Computed values

[harmonic phonons (r²SCAN+U, with PBEsol+U's Born charges)] CuNiMnO4 (copper nickel manganese oxide) (Imma, orthorhombic): lowest ω_opt(Γ) (r2SCAN+U, < 0 if imaginary) = 87 cm-1, average phonon frequency (r2SCAN+U) = 374 cm-1, r2SCAN+U ZPE = 69.5 meV atom⁻¹, highest r2SCAN+U phonon frequency = 681 cm-1, r2SCAN+U mean force constant of Cu = 151 N/m, average vibrational frequency of Cu atoms (r2SCAN+U) = 172 cm-1
[harmonic phonons (r²SCAN+U, with PBEsol+U's Born charges)] Fe4O5 (iron oxide) (Cmcm, orthorhombic): lowest ω_opt(Γ) (r2SCAN+U, < 0 if imaginary) = 45 cm-1, highest zone-centre mode frequency from r²SCAN+U, neglecting LO–TO splitting = 606 cm-1, lowest phonon frequency at cell-doubling wave vectors (r2SCAN+U, negative if imaginary) = 29 cm-1, largest imaginary phonon frequency (r2SCAN+U, reported as negative, 0 if none) = 0 cm-1, highest r2SCAN+U phonon frequency = 617 cm-1, average phonon frequency (r2SCAN+U) = 322 cm-1